Formula; Space group; System; Functional; Result
SnTaK2O6; No. 225; Sb replacing Sn, site fraction 1/4; DFT-PBEsol; density of states within about 0.4 eV of the Fermi level 0.422 states/eV per atom
Rh4YSi2; No. 136; -; DFT-HSE06; density of states within about 0.4 eV of the Fermi level 0.421 states/eV per atom
CuCo2O4; Fd-3m; neutral Co vacancy, 28-atom cell; r2SCAN+rVV10; "density of states within about 0.4 eV of the Fermi level 0.519 states/eV per atom; spin polarisation near the Fermi level -55.29 %; net spin moment of the cell 6.986 μB; largest spin moment on one atom 0.552 μB"
Ga2Co3Ge2; No. 12; -; DFT-r2SCAN; density of states within about 0.4 eV of the Fermi level 0.520 states/eV per atom
NiPdLaSb2; No. 129; neutral missing Pd atom, supercell of 30 atoms; DFT-PBEsol; density of states within about 0.4 eV of the Fermi level 0.449 states/eV per atom
WNbHf2C4; No. 2; -; DFT-HSE06; density of states within about 0.4 eV of the Fermi level 0.258 states/eV per atom
Hf10Ga6C; P-31m; neutral Ga interstitial, 34-atom cell; MS-B86bl; density of states within about 0.4 eV of the Fermi level 0.688 states/eV per atom
Ta4N5; I4/m; C substituting for N (4-fold site), 1 in 20; DFT-r2SCAN; density of states within about 0.4 eV of the Fermi level 0.171 states/eV per atom
Mg2RhNiSb2; C2/c; Bi substituting for Sb, 1 in 8; HISS; density of states within about 0.4 eV of the Fermi level 0.325 states/eV per atom
Rh6LaSe8; No. 148; -; optB88-vdW; density of states within about 0.4 eV of the Fermi level 0.484 states/eV per atom
hexagonal Pt2Si; -; Ni replacing Pt (11-fold site), dopant: Ni, 8.33%; DFT-r2SCAN; density of states within about 0.4 eV of the Fermi level 0.201 states/eV per atom
Mg6Ba2Ge3; No. 157; neutral missing Ba atom, supercell of 33 atoms; optB86b-vdW; density of states within about 0.4 eV of the Fermi level 0.387 states/eV per atom